CmAs in Fm-3m, (001) surface, 14.5 Å film by HSE06 → calculated band gap 0.00 eV
Ga5P4Sb in I-4, (100) surface, 17.6 Å film by HSE06 → calculated band gap 1.76 eV
PbCO2Cl in C2/m, (110) surface, 16.6 Å film by r²SCAN → calculated band gap 3.40 eV
monoclinic Al$_2$InP$_3$ in Cc, No. 9 by evGW@r2SCAN → calculated band gap 2.52 eV
hexagonal Al$_3$TiZr$_2$ in P6$_3$/mmc, No. 194 by r²SCAN → calculated band gap 0.00 eV
orthorhombic CrMo$_4$W$_4$ in Fmmm, No. 69, (010) surface, slab thickness = 9.3 Å by PBEsol → calculated band gap 0.00 eV
cubic ordered Al$_{0.25}$In$_{0.75}$As in P$\bar{4}$3m, No. 215 by HSE06@PBE → calculated band gap 0.83 eV
tetragonal NiCo$_2$Rh in P4mm, No. 99, (110) surface, slab thickness = 7.2 Å by HSE06 → calculated band gap 0.00 eV
InSn5GaBi in P4/mmm by GAM → calculated band gap 0.00 eV
tetragonal ordered W$_{0.1}$Mo$_{0.9}$ in P4/mmm, No. 123, (101) surface, slab thickness = 9.2 Å by HSE06 → calculated band gap 0.00 eV
tetragonal BiY$_4$Te$_3$ in I4/mmm, No. 139, (100) surface, slab thickness = 12.2 Å by PBEsol → calculated band gap 0.00 eV
tetragonal PdTa in P4/nmm, No. 129, (100) surface, slab thickness = 4.9 Å by PBEsol → calculated band gap 0.00 eV
tetragonal CoFeCaC$_2$ in I$\bar{4}$m2, No. 119, (100) surface, slab thickness = 10.2 Å by HSE06 → calculated band gap 0.00 eV
tetragonal Al$_4$PtGe in P4/mmm, No. 123, (101) surface, slab thickness = 13.8 Å by HISS+SOC → calculated band gap 0.00 eV
Zn$_3$TiZr$_2$, (101) thin film, approx. thickness: 12 Å, orientation: {310} (parent cubic basis) by HSE06 → calculated band gap 0.00 eV
monoclinic Ru$_2$Si in C2/m, No. 12, (001) surface, slab thickness = 5.4 Å by HSE12s → calculated band gap 0.00 eV
CsInVCl6 in P312 by TASK (remark: not the ground state) → calculated band gap 2.13 eV
tetragonal ordered Cd$_{0.5}$Hg$_{0.5}$S in I$\bar{4}$2d, No. 122, (110) surface, slab thickness = 4.1 Å by optB88-vdW → calculated band gap 1.69 eV
MnPdS2 in R-3m, (10-10) surface, 5.4 Å film by r²SCAN → calculated band gap 0.00 eV
monoclinic K$_2$SCl$_6$ in C2/m, No. 12 by HSE06 → calculated band gap 2.91 eV
Ti3TaNb in C2/m, (110) surface, 12.8 Å film by HSE06 → calculated band gap 0.00 eV
tetragonal BiPt$_2$Y$_2$ in P4/mbm, No. 127 by r²SCAN → calculated band gap 0.00 eV
hexagonal PtPdGe in P6$_3$mc, No. 186 by HSE06 → calculated band gap 0.00 eV
orthorhombic IrB in Pnma, No. 62, (100) surface, slab thickness = 11.5 Å by PBEsol → calculated band gap 0.00 eV